DFT results

| Compound | Case | Method | Remark | net unpaired spin on all cobalt atoms combined [electrons] | net unpaired spin on all oxygen atoms combined [electrons] | net unpaired spin on all zirconium atoms combined [electrons] |
|---|---|---|---|---|---|---|
| baddeleyite (zirconium dioxide) | Co-for-Zr substitution, Q = +1, S = 2, ~C1 | r2SCAN on HSE06 geometries | a lower, rearranged state exists; the ground state is unsure | 2.38 | 1.63 | -0.01 |